[r2SCAN+rVV10 on rescaled r2SCAN geometries] trinickel aluminide (Ni3Al) in Pm-3m, cubic, N at a vacancy trap on the Al sublattice (remark: not checked against measurements; run without spin, though r2SCAN would give the crystal moments): log10 of the vacancies per host atom needed to trap half of the N (100 °C) = -7.8, log10 of the vacancies per host atom needed to trap half of the N (400 °C) = -5.2, log10 of the vacancies per host atom needed to trap half of the N (800 °C) = -4.0